DFT results

tetragonal BaIn$_2$Te$_4$ (barium indium telluride) (I422) was studied in r2SCAN, where its density equals 5.39 g/cm³, its energy above competing phases equals 14 meV/atom and its cohesive energy equals 3.24 eV/atom. Within PBE, Li4TeO5 (P-1) is found to have a density of 4.09 g/cm³, an energy above competing phases of -31 meV/atom and a cohesive energy of 4.18 eV/atom. Within PBE, hexagonal Lu-Rh-In-Sn compound Lu$_3$Rh$_2$In$_3$Sn (P-6) is found to have a density of 9.98 g/cm³, an energy above competing phases of -7 meV/atom, a cohesive energy of 4.45 eV/atom and a states at Fermi level of 0.55 per eV per atom. triclinic Cu$_4$Ni$_3$O$_7$ (copper nickel oxide) (P1) was studied in r2SCAN, where its density equals 6.75 g/cm³, its energy above competing phases equals 42 meV/atom and its cohesive energy equals 4.43 eV/atom.